First-principles data

dicobalt germanide (space group P4/nmm), In atom occupying a Ge lattice site, on 1 of 8 sublattice sites by r2SCAN (remark: doubtful) -> substitution energy 1.02 eV
CaSb (11-20) surface (space group R3m), 7.2 Å thick film by HSE06 -> ionization energy 4.03 eV
Ta5GaB2 (space group Fmmm), N substituting for B, 1 in 8 by optB86b-vdW (remark: doubtful: it includes the strain energy of another functional's geometry) -> substitution energy 0.24 eV
TiMnO4 (space group Cccm), neutral Ti vacancy, 36-atom cell, from the pure elements by r2SCAN+rVV10 (remark: doubtful: it includes the strain energy of another functional's geometry) -> defect formation energy 14.46 eV